Simulation summary

* MoMn2Al5 [I4/mmm, No. 139], -4.5% axial strain in the [100] direction: HSE06 hybrid DFT computed energy gap 0.00 eV
* Mo3S4Se2 [Cm, No. 8], biaxial ε_∥ = +3%, (001) plane: M05-2X computed energy gap 3.57 eV
* La2TiNiO6 [R-3, No. 148]: HSE06 hybrid DFT computed energy gap 4.16 eV
* B7NP6 [I-4m2, No. 119], (001)-plane biaxial strain: +3%, cell clamped out of plane: HSE06 hybrid DFT computed energy gap 1.42 eV
* Ti3Ag2 [I4/mmm]: optB86b-vdW computed energy gap 0.00 eV
* chalcopyrite copper gallium telluride [I-42d, No. 122], +1% axial strain in the [110] direction: HSE06 hybrid DFT computed energy gap 1.30 eV [lab value: unstrained CuGaTe2 (chalcopyrite, I-42d): band gap 1.23 eV]
* Te3As4 [R-3m, No. 166], biaxial ε_∥ = +1.2%, (0001) plane: HSE06+D3(BJ) computed energy gap 0.00 eV
* SiC2N4 [Pn-3m, No. 224], biaxial ε_∥ = +1%, (001) plane: DSH (remark: doubtful: the step to a band edge, which was taken from another method's bands, may not hold here) computed energy gap 7.42 eV